formula	space group	case	theory	remark	result
K9Ba9Sb8Te	R3m	close pair	DFT (r2SCAN)	doubtful	interaction energy of the pair (negative for attraction) 0.122 eV
ordered Sn0.5Ge0.25Si0.25	P-6m2, No. 187	Sb-for-Si substitution (SbSi), 1 out of 8	optB86b-vdW	doubtful: it includes the strain energy of another functional's geometry	substitution energy 0.27 eV
alpha-ditantalum carbide	-	Cl-for-C substitution (ClC), doped with 16.7% chlorine	DFT-PBEsol	-	density of states within about 0.4 eV of the Fermi level 0.390 states/eV per atom
HfAu4Ga	Cmmm	-	r2SCAN+SOC	-	density of states within about 0.2 eV of the Fermi level 0.229 states/eV per atom
AuIn3La3Pt2	P-62m, No. 189	-	WC	-	density of states within about 0.4 eV of the Fermi level 0.608 states/eV per atom
Ni2PSiY	I4mm, No. 107	-	DFT-PBEsol	without LO-TO splitting	highest zone-center phonon frequency 420 cm⁻¹
Ag2CdSiTe4	I-42m	(100) surface, 6.3 Å film	DFT-PBEsol	-	computed band gap 1.47 eV
Ga6Ir4Y	I-42m, No. 121	-	MS0	doubtful: it includes the strain energy of another functional's geometry	formation energy -0.53 eV per atom